{"compound": "adsorption system of CH3 on hydroxylated HfO2(-111) (monoclinic phase), 2.3 terminal and 2.3 bridging OH nm^-2", "system": "coverage 0.76 per nm², intact", "method": "r2SCAN+rVV10", "shortest bond length between an C atom of the adsorbate and an Hf atom of the surface [Å]": 2.78, "largest C-H bond length change, adsorbed minus free molecule [Å]": 0.008}